Calculated properties

hydroxylated α-cristobalite SiO$_{2}$(101) with 4.9 single silanols per nm², reaction O-HfBr3* + H2S → O-HfBr2(SH)* + HBr (co-reactant's ligand exchange; following O-H* + HfBr4 → O-HfBr3* + HBr; the grafted Hf is bonded to one O and one OH of the surface), A = 1.63 nm² per surface cell; ωB97M-V//r2SCAN+rVV10 (remark: not checked against measurements); adsorption energy before reaction (negative if bound): -0.51 eV; reaction energy (from the separated reactants to the separated products): 0.70 eV; reaction energy (from the separated reactants to the separated products, at the best site found): 0.63 eV; reaction energy (from the separated reactants to the adsorbed products, before desorption): 0.45 eV; desorption energy of the gaseous product: 0.25 eV
Si(111), with one H on each top Si atom, etch step (*Si)3SiH + HBr(g) → (*Si)3SiBr + H2(g) (HBr replacing H), 1.15 nm² cell; rev-vdW-DF2//r2SCAN+rVV10 (remark: not checked against measurements); adsorption energy before reaction (negative if bound): -0.14 eV; reaction energy (from the separated reactants to the separated products): -0.96 eV; reaction energy (from the separated reactants to the adsorbed products, before desorption): -1.00 eV; desorption energy of the gaseous product: 0.04 eV